Computed values

TaAl$_{3}$ in I4/mmm (D0₂₂, isotropic in-plane tension of (100), free to relax along the normal) was studied in r2SCAN (remark: past the first instability in r2SCAN), where its strain energy (at 9% biaxial strain) equals 177.8 meV/atom, its strain energy (at 10% biaxial strain) equals 210.8 meV/atom, its strain energy (at 11% biaxial strain) equals 243.4 meV/atom and its strain energy (at 12% biaxial strain) equals 273.3 meV/atom.
Within DD-r²SCAN, the complex formed by a Mg-for-Hf substitution and a Sr-for-Hf substitution in HfZrO$_{4}$ in Pc (atomically ordered alloy, global-minimum geometry for each charge state q) (remark: not checked against measurements) is found to have a lowest principal value of the elastic dipole (positive if it expands the crystal) (charge 0) of 5.8 eV, a middle principal value of the elastic dipole (positive if it expands the crystal) (charge 0) of 16.8 eV and a highest principal value of the elastic dipole (positive if it expands the crystal) (charge 0) of 27.0 eV.
Within r²SCAN + one-dimensional multiphonon theory with HSE06 coupling, the complex formed by a N-for-O substitution and an O vacancy defect in monoclinic Ga$_{2}$O$_{3}$ (first O site 3-coordinate by Ga, mean 1.91 Å, second O site 4-coordinate by Ga, mean 2.01 Å, spin-only moments 1 μB (charge 0) and 0 μB (charge -1), charge -1 in a higher-lying local minimum) (remark: one charge is never the lowest (negative U); such values missed their lab check badly, and real capture can be far faster) is found to have a direct multiphonon capture cross-section at 300 K (electron capture at charge 0) of 5e-14 cm².
Within HISS, an O dangling bond (backed by three Hf) with added H near the interface of amorphous HfO2 on monolayer MoS2 (1.5 Å deep in a-HfO$_{2}$, measured from interface 2) (remark: one site in one model; a lower structure may be missing; not checked against measurements) is found to have a passivation reaction energy (negative if exothermic) exchanging atoms with H2 molecules (Fermi level at mid-gap of monolayer MoS2) of -2.16 eV.
ZrO$_{2}$:(La,Ta) in the polar Pca2₁ phase, on 6.25% and 6.25% of cation sites respectively (film orientation (001), biaxial strain -2%, one Zr$_{28}$La$_{2}$Ta$_{2}$O$_{64}$ SQS, switching path: uniform, via Pbcm, oxygen through the cation planes) was studied in r²SCAN+rVV10, where its mean travel of the anions relative to the cations equals 0.708 Å and its effective charge of an anion over its travel equals -1.96 e.
Within PBEsol, the complex formed by a substitutional In impurity and a lattice vacancy in diamond (C) (in the most stable geometry along its diffusion pathway) (remark: depends on the cell's size; the same calculation in r2SCAN missed its lab check) is found to have a relaxation volume (charge -2, Fermi level at the valence band top) of 10.8 Å³ and a relaxation volume (charge -2, Fermi level at the conduction band bottom) of 9.2 Å³.
thermal ALD of iridium films on Ir(100) from the β-diketonate precursor Ir(acac)(CO)$_{2}$ with B$_{2}$H$_{6}$ as the second reactant (doses: 10 Pa for 2 s then 100 Pa for 10 s, with 5 s purges, acac: acetylacetonate) was studied in a mean-field microkinetic model on r²SCAN+rVV10//rev-vdW-DF2 (worse than guessing on published processes) (remark: this model missed its lab check; the model has no sink for the precursor's carbon, so any that stays limits growth; saturation is unsure, as dense layers rebuild the surface; no growth of Ir, with solid B favoured; that may be false, as this functional puts deposition too far uphill), where its net Ir growth per cycle (200 °C) equals 0.00 atoms/nm², its net Ir growth per cycle (300 °C) equals 0.00 atoms/nm² and its net Ir growth per cycle (400 °C) equals 0.00 atoms/nm².
The reaction Al(CH3)2* → AlCH3* + CH3* (decomposition of an adsorbed fragment; the group's CH3 moves to a surface Al atom that is three or more bonds from its site, and its Al atom bonds to a surface N atom that is two bonds from its site) at two bonded surface atoms (Al-H and N-Al(CH3)2) on otherwise clean AlN(10-10) (1.23 nm² cell) was studied in transition-state theory on rev-vdW-DF2//r²SCAN+rVV10 (remark: r2SCAN+rVV10 missed its lab check on barriers), where its log10 of the rate constant of crossing the barrier in s⁻¹ (1100 °C) equals 11.9, its log10 of the rate constant of crossing the barrier in s⁻¹ (1350 °C) equals 12.0 and its log10 of the rate constant of crossing the barrier in s⁻¹ (1600 °C) equals 12.0.
Within r2SCAN, interstitial N in bixbyite In2O3 in Ia-3 (net spin 1 μB at charge +2 and 2 μB at charge +1) (remark: one vibration describes it poorly; the carrier changes its orbital on the way; from an extrapolated curve; such barriers missed their lab check, and real ones can be far lower) is found to have a Marcus capture barrier (electron capture at charge +2) of 0.46 eV.
Within PBEsol on HSE06 geometries, Nb on Si's site in 4H-SiC in P63mc (4H polytype, charge -1, spin 1, on the quasi-cubic site of Si, about C3v symmetry, nucleus: Si with 4 C at 1.88 to 1.90 Å, 4.52 Å from the atom with the most spin, mean of 3 alike) (remark: the isotropic part lacks core polarization) is found to have an isotropic ²⁹Si hyperfine coupling a of -3.57 MHz and an axial ²⁹Si hyperfine coupling b (A∥ = a + 2b) of -0.10 MHz.
Within r²SCAN+rVV10, an F atom (bonded to H, and to Hf of the surface; donating an H bond to F) of intact adsorbed HF on amorphous HfO$_{2}$ with 6.7 F atoms/nm² (adsorbed at a surface density of 0.84 × 10¹⁴ per cm²) (remark: one small patch, and a learned potential made the glass; the surface is metastable, as it has a lower form; at best metastable, as a reacted form is lower; a bond of the surface opens) is found to have a bond length F-H of 1.03 Å, a bond length F-Hf (to the surface) of 2.18 Å, a hydrogen-bond length from H to its acceptor (donated to F) of 1.29 Å and a height above the adsorbate-free surface's top heavy atom of -0.8 Å.
Within G0W0@ωB97X-D3(BJ)//ωB97X-D3(BJ), gaseous HfO2 (name: hafnium dioxide) (remark: not checked against measurements) is found to have a binding energy of occupied level 1 (counted from the highest, with levels of like energy grouped) of 9.1 eV, a binding energy of occupied level 2 (counted from the highest, with levels of like energy grouped) of 10.1 eV, a binding energy of occupied level 3 (counted from the highest, with levels of like energy grouped) of 10.2 eV, a binding energy of occupied level 4 (counted from the highest, with levels of like energy grouped) of 10.7 eV, a binding energy of occupied level 5 (counted from the highest, with levels of like energy grouped) of 10.8 eV and a binding energy of occupied level 6 (counted from the highest, with levels of like energy grouped) of 11.3 eV.
A free-standing wire, 1.04 nm across and running along [100], of TiSi$_{2}$ in Cmcm (21-atom Ti$_{7}$Si$_{14}$ repeat unit) was studied in r2SCAN, where its density of states at the Fermi level equals 0.317 states/(eV atom).
the transition state in the aqueous cleavage of the Ge-H bond of Ge(GeH3)3-H (a cluster model of germanium) by NH2O⁻ (3 further explicit waters, etchant at 1 mol/L, direct path with no adduct; at this point: Ge-O forms, Ge-H breaks and H transfer) was studied in ωB97M-V/SMD//B3LYP-D4, where its Ge-H Wiberg bond order (bond to the leaving group) equals 0.16, its intrinsic atomic orbital charge on the central Ge equals 0.37 e, its intrinsic atomic orbital charge on the leaving H equals -0.28 e and its Ge-O Wiberg bond order (forming bond) equals 0.55.
O on Se's site in rhombohedral Bi2Se3 in R-3m (on the 6c site with 3 Bi neighbours at a mean 2.85 Å) was studied in HSE06, where its distance from the O atom to its nearest neighbour, Bi (charge 0) equals 2.28 Å and its displacement of the O atom from the lattice site (charge 0) equals 0.93 Å.
The band of the scissor of SiH2 bonded to C and Si (one mode per cell) at the reacting site after the step SiH3CH3(g) → SiH2CH3* + H* (at the two atoms of one dimer (bare Si and bare Si)) on clean Si$_{0.25}$Ge$_{0.75}$(001) (2 × 1) (cell area 2.5 nm²) was studied in PBEsol (remark: the product may have lower forms), where its harmonic wavenumber equals 884 cm-1.
Within optB86b-vdW on r²SCAN geometries, migration of the Rh interstitial in HfN in Fm$\bar{3}$m (remark: not checked against measurements) is found to have a migration barrier (in all three dimensions) of 0.83 eV, a solution energy at the highest saddle (against bulk Rh) of 9.12 eV, an energy of the true interstitial above the lowest form, where it takes a host atom's site of 0.58 eV and a migration barrier as a true interstitial, never resting on a host atom's site of 0.25 eV.
A Zn atom (bonded to 4 O; 3.77 Å from the defect) at an O vacancy holding two H (charge 0; as two H on metals; the missing O was bonded to 2 In and 2 Zn; nearest metals Zn at 2.1 Å, Zn at 2.1 Å, In at 2.2 Å, In at 2.8 Å and Zn at 3.2 Å) in amorphous In-Zn oxide (In:Zn = 1:5) was studied in r2SCAN (remark: such values missed their lab check; a learned potential made the glass), where its quadrupole coupling C_Q of ⁶⁷Zn equals -11.3 MHz and its field-gradient asymmetry η equals 0.24.
The ligand transfer F* + B(CH3)3 → CH3* + BF(CH3)2, which hands CH3 to a top Ga atom (originally bonded to 5 F) on (01$\bar{1}$2) GaF$_{3}$ at the fivefold site (2.01 nm² surface cell) was studied in r²SCAN+rVV10, where its Bader charge of the reacting Ga atom at the transition state equals 2.06 e, its Bader charge of the reacting F atom at the transition state equals -0.78 e, its Bader charge of the reacting B atom at the transition state equals 2.05 e and its Bader charge of the reacting C atom at the transition state equals -0.73 e.
The removal of one surface atom as NF3(g) on originally bare ZrN(100) in which 2.4 N per nm² were replaced by 3 F apiece (0.84 nm² surface cell) was studied in RPBE//r²SCAN+rVV10 (remark: not checked against measurements; an upper bound), where its removal energy (at the easiest site found, with any ligands taken from the surface) equals 15.40 eV.
O in an interstitial site at the coherent twin boundary with (112) twin plane in Ta in Im$\bar{3}$m (with an in-plane translation away from the ideal structure) was studied in PBEsol on r²SCAN geometries (remark: not checked against measurements; may be too low, as whole planes slid; may not be converged with the cell's size), where its segregation energy (on the lowest site in the fault, negative if bound) equals -0.416 eV.
a 180° domain wall of (010) orientation in Hf$_{0.500}$Zr$_{0.500}$O$_{2}$ in its polar orthorhombic Pca2_1 structure (tetragonal distortion pattern reversed across the wall, polar layers aligned, Pbca-like at the wall, single random configuration of 168 sites) was studied in HSE06 on r²SCAN+rVV10 geometries (remark: not checked against measurements), where its wall energy equals -11 mJ/m².
An ordered monolayer of the alcohol C8H18O (R-OH → RO* + H*, R = octyl, H* on a surface anion) on bare monoclinic ZrO2(-111) was studied in optB88-vdW on rev-vdW-DF2 geometries (remark: this kind of calculation missed its lab check; at one density or more, protons moved, so the layer isn't quite the equation's product), where its packing density with the lowest energy per molecule (out of 2.25 and 4.51) equals 2.25 molecules/nm².
Ir(Me-amd)(CO) adsorbed on Si-terminated IrSi(011) (axes b < a < c) precovered with 15.3 Si per nm² (1.57 nm² cell, Me-amd: N,N'-dimethylacetamidinate) was studied in optB88-vdW//rev-vdW-DF2 (remark: the same calculation in rev-vdW-DF2 missed its lab check on clean surfaces; the surface itself rearranges; the layer is metastable), where its formation energy (against Ir(s), CH4(g), NH3(g), H2O(g) and H2(g)) equals 3.16 eV and its change in adsorption energy from the clean surface (positive if weaker) equals -0.60 eV.